Simulation summary

Au2ZnCl4 (space group I-42m) was studied in HSE06 hybrid DFT, where its minimum optical phonon frequency ω_min at the Γ point (imaginary modes negative) equals -39.01 1/cm.

Within r2SCAN meta-GGA, hexagonal ordered Ba₀.₅Sr₀.₅ (space group P6₃/mmc) is found to have a near-Fermi-level density of states (DOS, window half-width ≈ 0.2 eV) of 1.319 states/eV per atom, an unscreened plasma energy averaged over polarisation directions of 1.877 eV, a basal-plane Drude plasma energy ħω_p of 1.870 eV, a Drude plasma frequency for light polarized along c of 1.891 eV, a direction-averaged ρλ of 43.43 10⁻¹⁶ Ω m² and a ρλ figure of merit for basal-plane transport of 44.80 10⁻¹⁶ Ω m².